Crystal  Case  Theory  Remark  Result
Ir(111)-(2×2)-O (θ = 1/4, fcc sites)  C atom (bonded to H and 2 C, and to Ir of the surface; one of 4 alike) of intact adsorbed aniline, adsorbed at a surface density of 0.98 × 10¹⁴ per cm²  r2SCAN ΔSCF on r2SCAN+rVV10 geometries  not checked against measurements; a bond of the surface opens  core-level C 1s binding-energy shift (relative to C bonded to H and 2 C in gaseous aniline, a mean over 4 such atoms, after adding the adsorbate-free surface's work function) 0.15 eV; initial-state part of the C 1s shift (relative to C bonded to H and 2 C in gaseous aniline, a mean over 4 such atoms, after adding the adsorbate-free surface's work function) 2.76 eV; final-state (screening) part of the C 1s shift (relative to C bonded to H and 2 C in gaseous aniline, a mean over 4 such atoms, after adding the adsorbate-free surface's work function) -2.61 eV
non-crystalline In–Ga–Zn oxide with [In]:[Ga]:[Zn] = 1:1:2  Zn atom (bonded to 4 O at 1.89 to 2.08 Å), melt-quench model no. 8, without defects  HSE06 on r2SCAN geometries  such values missed their lab check; a learned potential made the glass  ⁶⁷Zn quadrupole coupling C_Q (eQV_zz/h) 21.3 MHz
GaN(101̄0) carrying 4.1 × 10¹⁴ HCl cm⁻² on a termination of one OH per top Ga and one H per top N  surface unit cell of 0.99 nm²  r2SCAN+rVV10  a rebuilt layer, which a real surface needn't reach; from a provisional projection  ⟨ICOHP⟩ of intact Ga–N back bonds, before modification, surface Ga sites taking up 1 added Cl -5.52 eV; mean ICOHP of the intact Ga–N back bonds after modification, for surface Ga bonded to 1 added Cl -5.58 eV
Si₀.₅Ge₀.₅(100), with OH on each dimer's Si and H on its Ge, on alternate sides of the row  band of the bend of GeH bonded to three Si (2 modes per cell) at the reacting site after the step O-H* + MoO2Cl2 → O-MoO2Cl* + HCl, 1.2 nm² supercell  rev-vdW-DF2  not checked against measurements; one random arrangement of the alloy; the product may have lower forms  IR intensity per cell with the field normal to the surface 0.3 km/mol